Simulation summary

Q: What does PET-OMat-S (machine-learned potential) give for a neutral missing Ge atom in tin cobalt germanide SnCo₃Ge₂ in P6/mmm (supercell size: 36 atoms, reference: pure elements)?
A: The energy of formation is 2.60 eV.

Q: What does r²SCAN+SOC give for a neutral missing P atom (3-fold site) in tantalum rhodium phosphide TaRhP in P31m (supercell size: 27 atoms, reference: pure elements) (remark: doubtful: it includes the strain energy of another functional's geometry)?
A: The energy of formation is 3.60 eV.

Task: estimate the r²SCAN+SOC result for a neutral Te interstitial in Zn5SSe3Te in Cm (30-atom cell, from the pure elements) (remark: doubtful: it includes the strain energy of another functional's geometry).
Answer: energy of formation 2.95 eV

Q: What does PBEsol give for a neutral Y-on-Ni antisite in Y5NiPb3 in P63/mcm (36-atom cell, from the pure elements)?
A: The energy of formation is 1.76 eV.

Task: estimate the HSE06 result for a neutral missing N atom (next to 3 Hf, 1 N and 3 V) in hafnium niobium vanadium nitride HfNb₂VN₄ in P3m1 (supercell size: 32 atoms, reference: pure elements) (remark: doubtful: it includes the strain energy of another functional's geometry).
Answer: energy of formation 2.61 eV

Q: What does r²SCAN+SOC give for a neutral missing Pd atom (site 3 of 3) in Sc-Pd-In compound Sc₆Pd₅In in C2/m (supercell size: 24 atoms, reference: pure elements) (remark: doubtful: it includes the strain energy of another functional's geometry)?
A: The energy of formation is 2.24 eV.

Q: What does SOGGA11 give for a neutral In vacancy (site 4 of 5) in In7GaTe8 in C2 (32-atom cell, from the pure elements) (remark: doubtful: it includes the strain energy of another functional's geometry)?
A: The energy of formation is 0.39 eV.

Task: estimate the optB86b-vdW result for neutral vanadium on the Ni site (site 1 of 3) in V-Ni compound VNi₇ in P-6m2 (24-atom simulation cell, Ni-rich chemical potentials) (remark: doubtful: it includes the strain energy of another functional's geometry).
Answer: energy of formation -0.49 eV

Task: estimate the MS0 result for neutral Zn on the Au site (next to 1 Au and 11 Zn) in Au-Zn compound Au₃Zn₁₃ in Amm2 (32-atom simulation cell, Au-rich chemical potentials) (remark: doubtful: it includes the strain energy of another functional's geometry).
Answer: energy of formation 0.92 eV

Q: What does HSE06 give for neutral Al on the P site (site 7 of 8) in gallium aluminum phosphide Ga₃Al₅P₈ in R3m (supercell size: 48 atoms, reference: pure elements) (remark: doubtful: it includes the strain energy of another functional's geometry)?
A: The energy of formation is 4.61 eV.

Task: estimate the MS-PBEl result for the neutral Li interstitial in InAl₂BN₄ in P-42m (supercell size: 64 atoms, reference: pure elements) (remark: doubtful: it includes the strain energy of another functional's geometry).
Answer: energy of formation 1.56 eV

Task: estimate the revTPSS result for a neutral S self-interstitial in Mg₂Cd₃SSe₄ in Cm (supercell size: 30 atoms, reference: pure elements) (remark: doubtful: it includes the strain energy of another functional's geometry).
Answer: energy of formation 0.92 eV

Task: estimate the LAK result for a neutral Rh-on-Pt antisite in RuRhPtAl3 in Amm2 (24-atom cell, from the pure elements) (remark: doubtful: it includes the strain energy of another functional's geometry).
Answer: energy of formation -0.22 eV

Task: estimate the revTPSS result for neutral Ru on the W site in tungsten ruthenium oxide WRuO₄ in Cmmm (supercell size: 24 atoms, reference: pure elements) (remark: doubtful: it includes the strain energy of another functional's geometry).
Answer: energy of formation 2.38 eV

Q: What does r²SCAN+SOC give for a neutral missing C atom (next to 5 Hf and 1 Nb) in hafnium niobium carbide Hf₃NbC₄ in Cmmm (supercell size: 32 atoms, reference: pure elements) (remark: doubtful: it includes the strain energy of another functional's geometry)?
A: The energy of formation is 1.51 eV.

Q: What does PBEsol give for a neutral missing Ta atom (site 4 of 5) in Ta-Mo compound Ta₇Mo in Pmmm (32-atom simulation cell, Mo-rich chemical potentials)?
A: The energy of formation is 3.63 eV.